Computed values

| Formula | Symmetry | Case | Method | Remark | net spin moment [μ_B/atom] | measured |
|---|---|---|---|---|---|---|
| NbV2MoS6 | R3 | +1.5% biaxial strain in the (0001) plane | PBE | - | 0.10 | - |
| half-Heusler DyPdBi | - | - | SCAN | not the ground state | 1.62 | - |
| cubic CoPdCuIn | F-43m, no. 216 | - | PBE | - | 0.25 | - |
| LiCoTaO4 | P4322 | - | PBE+U | - | 0.00 | - |
| monoclinic CrMn3Te4 | C2/m, no. 12 | - | r²SCAN | - | 0.12 | - |
| Fe2Al5Si5 | Cmcm | - | PBE | - | 0.00 | - |
| trigonal MnCuAsBr | P3m1, no. 156 | at 4 GPa | PW91 | - | 0.93 | - |
| triclinic TiVP4O14 | P1, no. 1 | (001) in-plane biaxial strain of -1% | PBE | - | 0.05 | - |
| orthorhombic Co3NiTi2 | Amm2, no. 38 | same cell size and shape as Co3NiIn2 | PBEsol | - | 0.34 | - |
| trigonal Co7Ge2Si2 | P3m1, no. 156 | (10-10) in-plane biaxial strain of -1% | LDA | - | 0.11 | - |
| cubic FeNi | Pm-3m, no. 221 | - | LDA (VWN) | - | 1.74 | Fe0.5Ni0.5 (alloy, Fm-3m): saturation moment per atom 1.56 μB (single crystal, 300 K, disordered, volume magnetization) |
| cubic Ni4TiPbO8 | F-43m, no. 216 | same cell size and shape as Ni4TiGeO8 | RPBE | - | 0.57 | - |
| monoclinic Fe7Ni | C2/m, no. 12 | (001) in-plane biaxial strain of +2% | PBE | - | 2.12 | - |
| EuZrC4 | C2/m | - | PBE+U | - | 1.13 | - |
| tetragonal K5Fe3O6 | I-42d, no. 122 | - | PBE+U | - | 0.21 | - |
| orthorhombic CoAg3 | Pmm2, no. 25 | - | r²SCAN | - | 0.48 | - |